DFT results

Sc,W-codoped polar orthorhombic ZrO2 (Pca2₁) with 12.5% Sc and 6.25% W on the cation sites, fully relaxed Zr26Sc4W2O64 supercell, one special quasi-random structure
functional: DFT (r2SCAN)
remark: not checked against measurements
a-axis lattice parameter: 5.286 angstrom
b-axis lattice parameter: 5.053 angstrom
c-axis length: 5.083 angstrom

layered hexagonal AlN co-doped with 12.5 cat% Be and 12.5 cat% Hf, held flat, fully relaxed Al36Be6Hf6N48 supercell, one special quasi-random structure
functional: DFT (r2SCAN)
remark: not checked against measurements
a-axis lattice parameter: 3.309 angstrom
c-axis length: 4.281 angstrom

ZB AlN containing 4.17% boron and 4.17% lanthanum (cation basis), fully relaxed Al44B2La2N48 supercell, one special quasi-random structure
functional: DFT (PBEsol)
remark: not checked against measurements
a-axis lattice parameter: 4.394 angstrom

wurtzite GaN with Ca on 4.17% of the cation sites and Sn on 4.17% of the cation sites, stress-free, one quasi-random Ga44Ca2Sn2N48 cell
functional: DFT (LDA)
remark: not checked against measurements
a-axis lattice parameter: 3.189 angstrom
c-axis length: 5.182 angstrom

La–Gd co-doped polar o-phase Hf0.5Zr0.5O2 (Pca2_1) with La on 6.25% and Gd on 6.25% of cation sites, compensated by vacancies on 3.12% of O sites, fully relaxed Hf14Zr14La2Gd2O62 supercell, one special quasi-random structure
functional: DFT (PBEsol)
remark: not checked against measurements
a-axis lattice parameter: 5.268 angstrom
b-axis lattice parameter: 5.093 angstrom
c-axis length: 5.145 angstrom

ruthenium monosilicide [Pm-3m], at a constant hydrostatic pressure of 4 GPa
functional: DFT (PBEsol)
a-axis length: 2.897 angstrom
experimental value: RuSi (CsCl type, Pm-3m) at ambient pressure: a = 2.909 Å

zinc blende Al0.75Sc0.25N with Zn on 4.17% of the cation sites and Zr on 4.17% of the cation sites, stress-free, one quasi-random Al32Sc12Zr2Zn2N48 cell
functional: DFT (PBEsol)
remark: not checked against measurements
a-axis lattice parameter: 4.526 angstrom

layered hexagonal (held flat) GaN with Li on 4.17% of the cation sites and Nb on 4.17% of the cation sites, stress-free, one quasi-random Ga44Li2Nb2N48 cell
functional: r²SCAN+rVV10
remark: not checked against measurements
a-axis lattice parameter: 3.311 angstrom
c-axis length: 4.706 angstrom

rock salt Zn0.67Mg0.33O with Se on 8.33% of the anion sites, fully relaxed Zn32Mg16O44Se4 supercell, one special quasi-random structure
functional: r²SCAN+rVV10
remark: not checked against measurements
a-axis lattice parameter: 4.367 angstrom

Sr,Mo-codoped polar orthorhombic HfO2 (Pca2₁) with 6.25% Sr and 6.25% Mo on the cation sites, fully relaxed Hf28Sr2Mo2O64 supercell, one special quasi-random structure
functional: DFT (r2SCAN)
remark: not checked against measurements
a-axis lattice parameter: 5.276 angstrom
b-axis lattice parameter: 5.065 angstrom
c-axis length: 5.094 angstrom

rock salt ZnO with Zr on 4.17% of the cation sites and compensating vacancies on 4.17% of the cation sites, stress-free, one quasi-random Zn44Zr2O48 cell
functional: DFT (PBEsol)
remark: not checked against measurements
a-axis lattice parameter: 4.273 angstrom

(Mg, Ge)-codoped GaN in the rocksalt structure (25% and 25% of cation sites, respectively), fully relaxed Ga24Mg12Ge12N48 supercell, one special quasi-random structure
functional: DFT (LDA)
remark: not checked against measurements
a-axis lattice parameter: 4.197 angstrom

ZB GaN containing 8.33% lithium and 8.33% phosphorus (cation basis), fully relaxed Ga40Li4P4N48 supercell, one special quasi-random structure
functional: DFT (r2SCAN)
remark: not checked against measurements
a-axis lattice parameter: 4.463 angstrom

Ca/Hf co-doped SrTiO3 perovskite (4 Ca replacing Sr and 4 Hf replacing Ti per 8 f.u.), one special quasirandom structure, stress-free, space group P1, pseudo-cubic axes ordered a ≤ b ≤ c
functional: r²SCAN+rVV10
remark: not checked against measurements
cell length a: 3.944 angstrom
unit cell parameter b: 3.947 angstrom
cell length c: 3.953 angstrom
V_cell/Z: 61.53 Å³

layered hexagonal ZnO (flatness imposed) with an S content of 2.08% on the anion sublattice, supercell of Zn48O47S, σij = 0 for all components
functional: DFT (r2SCAN)
remark: not checked against measurements
a-axis lattice parameter: 3.427 angstrom
c-axis length: 4.509 angstrom

(Ca, Si)-codoped Al0.67Sc0.33N in the rocksalt structure (8.33% and 8.33% of cation sites, respectively), fully relaxed Al24Sc16Si4Ca4N48 supercell, one special quasi-random structure
functional: r²SCAN+rVV10
remark: not checked against measurements
a-axis lattice parameter: 4.283 angstrom